[OFR2] IrCu [P4mm]: V/N = 12.9 Å3/atom
[PET-OMat-S (machine-learned potential)] CaHf2Pt2 [I4/mmm]: V/N = 23.0 Å3/atom